The (010) surface of SnSiO4 in P21212 (4.9 Å film) was studied in r2SCAN+rVV10, where its calculated smallest direct gap equals 3.639 eV.

Within r²SCAN, a neutral In-on-P antisite (next to 1 Al and 3 In) in In3AlGa2P6 in P31m (36-atom cell) is found to have a mean outward shift of the defect site's first shell of neighbours of 0.172 Å and a largest shift of a host atom of 0.352 Å.